## Tl3InGa2I6 in C2/m
r²SCAN+rVV10 results
mean Bader charge (Tl): 0.57 e
mean Bader charge (In): 0.63 e
mean Bader charge (Ga): 0.57 e
mean Bader charge (I): -0.58 e

## Rh6ZnAs4 in P-6m2
r²SCAN results
mean Bader charge (Rh): -0.15 e
mean Bader charge (Zn): 0.58 e
mean Bader charge (As): 0.08 e

## CaFe2Ge3 in Cmcm
r²SCAN results
mean Bader charge (Ca): 1.38 e
mean Bader charge (Fe): 0.09 e
mean Bader charge (Ge): -0.52 e

## Ba2InV3O11 in P2_1/c
r²SCAN results
mean Bader charge (Ba): 1.68 e
mean Bader charge (In): 2.05 e
mean Bader charge (V): 2.24 e
mean Bader charge (O): -1.10 e

## Ni3Ga2S2 in R-3m
r²SCAN results
mean Bader charge (Ni): 0.09 e
mean Bader charge (Ga): 0.57 e
mean Bader charge (S): -0.70 e

## Ta2MnFe3 in P6_3/mmc
r²SCAN results
mean Bader charge (Ta): 0.78 e
mean Bader charge (Mn): -0.17 e
mean Bader charge (Fe): -0.47 e

## Ag2BeSnS4 in I-42m
r²SCAN results
mean Bader charge (Ag): 0.43 e
mean Bader charge (Be): 1.68 e
mean Bader charge (Sn): 1.60 e
mean Bader charge (S): -1.04 e

## ThRu4As12 in Im-3
r²SCAN results
mean Bader charge (Th): 1.98 e
mean Bader charge (Ru): -0.07 e
mean Bader charge (As): -0.14 e

## Sr2Rh4InBi3 in P-4m2
r²SCAN results
mean Bader charge (Sr): 1.42 e
mean Bader charge (Rh): -0.78 e
mean Bader charge (In): 0.34 e
mean Bader charge (Bi): -0.01 e

## VPd14Zn in P4/mmm
r²SCAN results
mean Bader charge (V): 1.31 e
mean Bader charge (Pd): -0.14 e
mean Bader charge (Zn): 0.60 e

## sarcopside-type cobalt phosphate
r²SCAN+U results
mean Bader charge (Co): 1.47 e
mean Bader charge (P): 3.86 e
mean Bader charge (O): -1.52 e

## Sb3Te2S2 in C2/m
r²SCAN+rVV10 results
mean Bader charge (Sb): 0.82 e
mean Bader charge (Te): -0.38 e
mean Bader charge (S): -0.85 e

## Sr4IrO6 in R-3c
r²SCAN results
mean Bader charge (Sr): 1.56 e
mean Bader charge (Ir): 1.56 e
mean Bader charge (O): -1.30 e

## Cu2CdCl4 in P-42m
r²SCAN results
mean Bader charge (Cu): 0.65 e
mean Bader charge (Cd): 1.16 e
mean Bader charge (Cl): -0.61 e

## HfZrFe2 in Fm-3m
r²SCAN results
mean Bader charge (Hf): 1.21 e
mean Bader charge (Zr): 1.28 e
mean Bader charge (Fe): -1.25 e

## LaCuZnP2 in P3m1
r²SCAN results
mean Bader charge (La): 1.64 e
mean Bader charge (Cu): 0.24 e
mean Bader charge (Zn): 0.63 e
mean Bader charge (P): -1.25 e

## Ca4InGeN2 in Amm2
r²SCAN results
mean Bader charge (Ca): 1.38 e
mean Bader charge (In): -0.51 e
mean Bader charge (Ge): -1.02 e
mean Bader charge (N): -1.98 e

## Ni2CoGe in I4/mmm
r²SCAN results
mean Bader charge (Ni): -0.10 e
mean Bader charge (Co): 0.12 e
mean Bader charge (Ge): 0.08 e

## Cs2Np2SeS3 in P3m1
r²SCAN+rVV10 results
mean Bader charge (Cs): 0.77 e
mean Bader charge (Np): 1.86 e
mean Bader charge (Se): -1.27 e
mean Bader charge (S): -1.33 e

## Y5Mg4Hf in P4/mmm
r²SCAN results
mean Bader charge (Y): 0.99 e
mean Bader charge (Mg): -0.86 e
mean Bader charge (Hf): -1.50 e

## Cs2TlCuF6 in I4/mmm
r²SCAN+U results
mean Bader charge (Cs): 0.92 e
mean Bader charge (Tl): 1.35 e
mean Bader charge (Cu): 1.41 e
mean Bader charge (F): -0.76 e

## Sc3Ag4 in I4/mmm
r²SCAN results
mean Bader charge (Sc): 1.33 e
mean Bader charge (Ag): -0.97 e

## Li2PbHgF8 in C2/m
r²SCAN results
mean Bader charge (Li): 0.93 e
mean Bader charge (Pb): 2.51 e
mean Bader charge (Hg): 1.33 e
mean Bader charge (F): -0.71 e

## Y2Rh3Ge5 in Ibam
r²SCAN results
mean Bader charge (Y): 1.75 e
mean Bader charge (Rh): -0.90 e
mean Bader charge (Ge): -0.16 e